formula  space group  case  method  remark  result
Ti8CN3  Cmmm  -  DFT (LDA)  -  DOS within ~0.4 eV of E_F 0.540 states/eV per atom
PtPdSi2  Pmc21  -  MACE-MPA-0 (machine-learned potential)  -  atomic volume 15.0 Å³/atom
ordered Cd0.5Hg0.5Se0.5Te0.5  R3m  Bi dopant on a Se site, 1 out of 7  DFT-PBE  -  ΔE_sub 1.86 eV
HgMg2SeTe2(100)  Imm2  9.0 Å thick layer  DFT-PBE  doubtful: it includes the strain energy of another functional's geometry  specific surface energy 0.23 J m⁻²